Relaxed structures from a DFT study of a neutral Bi atom on Si's site in clean Si(001)-2×1, calculated in a cell of four dimers

They can include metastable forms and reference structures, such as a clean host or a free molecule. Learned potentials proposed many of the starting structures, and made any amorphous part.

A slab (BiH16Si111), relaxed in r2SCAN+rVV10 with the first 32 atoms held:
128
Lattice="10.8716 0 0 0 10.8716 0 0 0 32.5" pbc="T T F"
H 3.276 0.558 6
H 8.711 0.558 6
H 4.878 2.16 6
H 10.314 2.16 6
H 0.558 3.276 6
H 5.994 3.276 6
H 2.16 4.878 6
H 7.596 4.878 6
H 3.276 5.994 6
H 8.711 5.994 6
H 4.878 7.596 6
H 10.314 7.596 6
H 0.558 8.711 6
H 5.994 8.711 6
H 2.16 10.314 6
H 7.596 10.314 6
Si 4.077 1.359 6.968
Si 9.513 1.359 6.968
Si 1.359 4.077 6.968
Si 6.795 4.077 6.968
Si 4.077 6.795 6.968
Si 9.513 6.795 6.968
Si 1.359 9.513 6.968
Si 6.795 9.513 6.968
Si 0 0 8.327
Si 5.436 0 8.327
Si 2.718 2.718 8.327
Si 8.154 2.718 8.327
Si 0 5.436 8.327
Si 5.436 5.436 8.327
Si 2.718 8.154 8.327
Si 8.154 8.154 8.327
Si 6.802 1.34 9.682
Si 1.36 1.36 9.688
Si 4.079 4.079 9.69
Si 9.531 4.069 9.675
Si 1.34 6.803 9.682
Si 6.793 6.793 9.683
Si 4.069 9.531 9.675
Si 9.512 9.512 9.696
Si 5.423 2.68 11.031
Si 2.679 5.424 11.031
Si 8.192 5.448 11.018
Si 5.448 8.192 11.018
Si 2.714 0.003 11.055
Si 0.003 2.714 11.055
Si 10.868 8.158 11.069
Si 8.158 10.868 11.069
Si 6.942 3.94 12.288
Si 3.94 6.942 12.288
Si 4.072 1.346 12.432
Si 9.535 1.347 12.428
Si 1.346 4.072 12.432
Si 9.514 6.788 12.433
Si 1.347 9.535 12.428
Si 6.788 9.514 12.433
Si 0.006 0.006 13.803
Si 2.668 2.668 13.787
Si 8.201 2.692 13.811
Bi 5.442 5.442 13.822
Si 10.866 5.43 13.799
Si 2.692 8.202 13.811
Si 8.181 8.181 13.79
Si 5.43 10.866 13.799
Si 6.795 1.355 15.14
Si 1.355 6.796 15.14
Si 1.34 1.34 15.202
Si 9.523 4.083 15.192
Si 4.083 9.523 15.192
Si 9.526 9.526 15.153
Si 3.918 3.918 15.306
Si 6.948 6.948 15.356
Si 8.153 0.004 16.505
Si 5.45 2.673 16.547
Si 2.673 5.45 16.547
Si 0.004 8.153 16.505
Si 10.869 2.719 16.576
Si 8.2 5.424 16.62
Si 5.423 8.2 16.62
Si 2.719 10.869 16.576
Si 9.484 1.336 17.902
Si 4.1 1.359 17.934
Si 1.359 4.1 17.933
Si 6.767 4.054 17.913
Si 4.054 6.767 17.913
Si 9.567 6.826 17.933
Si 1.336 9.484 17.902
Si 6.826 9.568 17.933
Si 5.458 0.023 19.304
Si 8.105 2.668 19.27
Si 2.767 2.767 19.272
Si 5.414 5.414 19.273
Si 0.023 5.459 19.304
Si 2.668 8.105 19.27
Si 8.206 8.207 19.272
Si 10.849 10.849 19.259
Si 1.371 1.372 20.518
Si 9.488 4.06 20.535
Si 6.812 6.812 20.522
Si 4.06 9.488 20.535
Si 6.779 1.35 20.748
Si 4.096 4.096 20.737
Si 1.35 6.779 20.748
Si 9.536 9.536 20.734
Si 2.714 0 21.848
Si 0 2.715 21.848
Si 8.148 5.438 21.855
Si 5.438 8.148 21.856
Si 8.158 0.002 22.134
Si 5.436 2.725 22.14
Si 2.725 5.436 22.14
Si 0.002 8.158 22.134
Si 3.928 1.356 23.367
Si 9.52 1.506 23.374
Si 1.356 3.928 23.368
Si 6.939 4.086 23.38
Si 9.366 6.795 23.37
Si 4.086 6.94 23.381
Si 6.795 9.366 23.371
Si 1.506 9.52 23.374
Si 0.7 0.7 24.074
Si 10.177 4.743 24.066
Si 6.139 6.139 24.082
Si 4.743 10.177 24.066
Si 2.266 2.266 24.812
Si 8.614 3.178 24.81
Si 7.706 7.706 24.819
Si 3.177 8.614 24.81

A slab (BiH16Si111), relaxed in r2SCAN+rVV10 with the first 32 atoms held:
128
Lattice="10.8716 0 0 0 10.8716 0 0 0 32.5" pbc="T T F"
H 3.276 0.558 6
H 8.711 0.558 6
H 4.878 2.16 6
H 10.314 2.16 6
H 0.558 3.276 6
H 5.994 3.276 6
H 2.16 4.878 6
H 7.596 4.878 6
H 3.276 5.994 6
H 8.711 5.994 6
H 4.878 7.596 6
H 10.314 7.596 6
H 0.558 8.711 6
H 5.994 8.711 6
H 2.16 10.314 6
H 7.596 10.314 6
Si 4.077 1.359 6.968
Si 9.513 1.359 6.968
Si 1.359 4.077 6.968
Si 6.795 4.077 6.968
Si 4.077 6.795 6.968
Si 9.513 6.795 6.968
Si 1.359 9.513 6.968
Si 6.795 9.513 6.968
Si 0 0 8.327
Si 5.436 0 8.327
Si 2.718 2.718 8.327
Si 8.154 2.718 8.327
Si 0 5.436 8.327
Si 5.436 5.436 8.327
Si 2.718 8.154 8.327
Si 8.154 8.154 8.327
Si 6.803 1.34 9.682
Si 1.36 1.36 9.688
Si 4.079 4.079 9.69
Si 9.531 4.069 9.675
Si 1.34 6.803 9.682
Si 6.793 6.793 9.683
Si 4.069 9.531 9.675
Si 9.512 9.512 9.696
Si 5.424 2.68 11.031
Si 2.679 5.424 11.031
Si 8.192 5.448 11.018
Si 5.448 8.192 11.018
Si 2.714 0.003 11.054
Si 0.003 2.714 11.054
Si 10.868 8.158 11.068
Si 8.158 10.868 11.068
Si 6.943 3.938 12.287
Si 3.938 6.943 12.287
Si 4.072 1.346 12.432
Si 9.535 1.348 12.427
Si 1.346 4.072 12.432
Si 9.514 6.788 12.433
Si 1.347 9.536 12.427
Si 6.788 9.514 12.433
Si 0.012 0.012 13.801
Si 2.673 2.674 13.786
Si 8.198 2.688 13.81
Si 10.861 5.426 13.797
Bi 5.45 5.451 13.819
Si 2.688 8.198 13.81
Si 8.186 8.186 13.79
Si 5.426 10.862 13.797
Si 6.791 1.35 15.139
Si 1.349 6.791 15.139
Si 1.346 1.347 15.201
Si 9.518 4.078 15.191
Si 4.077 9.518 15.191
Si 9.533 9.533 15.151
Si 3.926 3.926 15.302
Si 6.956 6.956 15.359
Si 8.154 0.005 16.502
Si 5.451 2.675 16.544
Si 2.674 5.451 16.544
Si 0.005 8.155 16.502
Si 10.87 2.72 16.574
Si 8.201 5.424 16.619
Si 5.424 8.202 16.619
Si 2.72 10.87 16.574
Si 9.485 1.337 17.899
Si 4.101 1.361 17.93
Si 1.361 4.102 17.93
Si 6.768 4.055 17.911
Si 4.054 6.768 17.911
Si 9.568 6.827 17.93
Si 1.337 9.485 17.9
Si 6.827 9.569 17.93
Si 5.488 0.054 19.302
Si 2.74 2.741 19.268
Si 8.133 2.697 19.266
Si 5.387 5.387 19.271
Si 0.054 5.489 19.302
Si 2.697 8.133 19.266
Si 8.18 8.18 19.267
Si 10.823 10.823 19.257
Si 1.341 1.342 20.515
Si 9.52 4.093 20.529
Si 6.781 6.782 20.517
Si 4.093 9.521 20.529
Si 6.818 1.391 20.746
Si 4.058 4.059 20.735
Si 1.39 6.819 20.747
Si 9.498 9.499 20.731
Si 2.716 0.002 21.844
Si 0.001 2.717 21.844
Si 8.148 5.438 21.85
Si 5.437 8.148 21.85
Si 8.16 0.004 22.132
Si 5.438 2.727 22.139
Si 2.727 5.438 22.139
Si 0.003 8.16 22.132
Si 4.073 1.214 23.365
Si 9.665 1.365 23.371
Si 1.213 4.073 23.365
Si 6.797 4.234 23.38
Si 9.51 6.651 23.366
Si 4.233 6.797 23.38
Si 6.651 9.51 23.366
Si 1.365 9.666 23.371
Si 2.021 2.021 24.07
Si 8.852 3.418 24.068
Si 7.46 7.46 24.074
Si 3.417 8.851 24.069
Si 0.457 0.457 24.817
Si 10.419 4.983 24.804
Si 5.897 5.897 24.831
Si 4.982 10.419 24.804
